Calculated properties

Ce-doped polar orthorhombic Hf0.25Zr0.75O2 (Pca2₁) with Ce on 3.12% of cation sites, no applied stress, random alloy modelled by one Zr24Hf7CeO64 SQS, single-domain, axis convention: 1 the longest axis, 3 parallel to P on the fluorite-referenced branch
functional: PBEsol
remark: not checked against measurements
elastic tensor component C44: 83 GPa
elastic tensor component C55: 84 GPa
elastic tensor component C66: 120 GPa

Gd-doped polar orthorhombic Hf0.5Zr0.5O2 (Pca2₁) with Gd on 6.25% of cation sites and charge-compensating vacancies on 1.56% of O sites, Hf15Zr15Gd2O63 SQS (one configuration), (001) film, in-plane strain 0% biaxial, single domain, long axis labelled 1, polarization axis labelled 3 with its sense taken from the fluorite parent
functional: r2SCAN
remark: not checked against measurements
elastic tensor component C44: 85 GPa
elastic tensor component C55: 76 GPa
elastic tensor component C66: 112 GPa

polar orthorhombic (Pca21) HfO2 with Gd on 6.25% of the cation sites and Ta on 6.25% of the cation sites, stress-free, one quasi-random Hf28Gd2Ta2O64 cell, single domain, axis 1 the long one and 3 along the polarization as counted from fluorite
functional: r2SCAN+rVV10
remark: not checked against measurements
elastic tensor component C44: 95 GPa
elastic tensor component C55: 95 GPa
elastic tensor component C66: 136 GPa

Sc-doped polar orthorhombic Hf0.5Zr0.5O2 (Pca2₁) with Sc on 12.5% of cation sites and charge-compensating vacancies on 3.12% of O sites, Hf14Zr14Sc4O62 SQS (one configuration), (001) film, in-plane strain 0% biaxial, single domain, long axis labelled 1, polarization axis labelled 3 with its sense taken from the fluorite parent
functional: LDA
remark: not checked against measurements; the polar phase is strongly distorted
elastic tensor component C44: 66 GPa
elastic tensor component C55: 58 GPa
elastic tensor component C66: 93 GPa

polar orthorhombic (Pca21) ZrO2 with Zn on 3.12% of the cation sites and compensating vacancies on 1.56% of the O sites, (001) film at -2% biaxial strain, one quasi-random Zr31ZnO63 cell, single domain, axis 1 the long one and 3 along the polarization as counted from fluorite
functional: LDA
remark: not checked against measurements
elastic tensor component C44: 80 GPa
elastic tensor component C55: 89 GPa
elastic tensor component C66: 132 GPa

polar orthorhombic (Pca21) ZrO2 with Sr on 6.25% of the cation sites and compensating vacancies on 3.12% of the O sites, (001) film at 0% biaxial strain, one quasi-random Zr30Sr2O62 cell, single domain, axis 1 the long one and 3 along the polarization as counted from fluorite
functional: LDA
remark: not checked against measurements
elastic tensor component C44: 81 GPa
elastic tensor component C55: 76 GPa
elastic tensor component C66: 102 GPa

Ti-doped polar orthorhombic HfO2 (Pca2₁) with Ti on 18.8% of cation sites, no applied stress, random alloy modelled by one Hf26Ti6O64 SQS, single-domain, axis convention: 1 the longest axis, 3 parallel to P on the fluorite-referenced branch
functional: PBEsol
remark: not checked against measurements
elastic tensor component C44: 81 GPa
elastic tensor component C55: 69 GPa
elastic tensor component C66: 120 GPa

Gd-doped polar orthorhombic HfO2 (Pca2₁) with Gd on 12.5% of cation sites and charge-compensating vacancies on 3.12% of O sites, Hf28Gd4O62 SQS (one configuration), (001) film, in-plane strain 0% biaxial, single domain, long axis labelled 1, polarization axis labelled 3 with its sense taken from the fluorite parent
functional: r2SCAN
remark: not checked against measurements
elastic tensor component C44: 80 GPa
elastic tensor component C55: 64 GPa
elastic tensor component C66: 104 GPa